DFT results

At the DFT-PBEsol level, tetragonal Sr$_2$Se$_3$ in I4$_1$md, No. 109 (at 2 GPa) (remark: doubtful: the gap is so narrow that the bands may be crossed or inverted) shows a computed band gap of 0.12 eV.